DFT results

hafnium dioxide (HfO2) (space group No. 29), In hopping between interstitial positions, path: the lowest for long-range travel along one line, charge +1 | PBEsol (remark: a rival form or path lies close; not checked against measurements) | lowest principal value of the migration dipole tensor, P_saddle − ⟨P_ground⟩ with the ground state averaged over its orientations (positive when it dilates the lattice) -3.5 eV | middle eigenvalue of ΔP = P_saddle − ⟨P_ground state⟩, with ⟨ ⟩ the average over orientations (positive for lattice expansion) 3.5 eV | maximum eigenvalue of the elastic dipole difference P_saddle − ⟨Pgs⟩, with ⟨ ⟩ the average over orientations (positive = expansive) 20.2 eV
3C-carborundum, W hopping between interstitial positions, path: the lowest for long-range travel, charge +1 | r2SCAN (remark: not checked against measurements) | lowest principal value of the migration dipole tensor, P_saddle − ⟨P_ground⟩ with the ground state averaged over its orientations (positive when it dilates the lattice) -6.4 eV | middle eigenvalue of ΔP = P_saddle − ⟨P_ground state⟩, with ⟨ ⟩ the average over orientations (positive for lattice expansion) -5.9 eV | maximum eigenvalue of the elastic dipole difference P_saddle − ⟨Pgs⟩, with ⟨ ⟩ the average over orientations (positive = expansive) 1.4 eV
β-Ga2O3 (space group C2/m), Cl migration by the interstitial mechanism, path: the lowest for long-range travel along one line, charge -1 | HSE06 (remark: a rival form or path lies close; not checked against measurements) | lowest principal value of the migration dipole tensor, P_saddle − ⟨P_ground⟩ with the ground state averaged over its orientations (positive when it dilates the lattice) -4.2 eV | middle eigenvalue of ΔP = P_saddle − ⟨P_ground state⟩, with ⟨ ⟩ the average over orientations (positive for lattice expansion) -1.3 eV | maximum eigenvalue of the elastic dipole difference P_saddle − ⟨Pgs⟩, with ⟨ ⟩ the average over orientations (positive = expansive) 6.7 eV